24R-ZnS (R3m): calculated and measured properties

### Lattice constant a
| source | value | notes |
|---|---|---|
| PBEsol | 3.788 Å | calculated |
| PBE | 3.844 Å | calculated |
| expt. | 3.82 Å | 21R, hexagonal axes |

### Lattice constant c
| source | value | notes |
|---|---|---|
| PBEsol | 74.32 Å | calculated |
| PBE | 75.4 Å | calculated |
| expt. | 65.52 Å | 21R |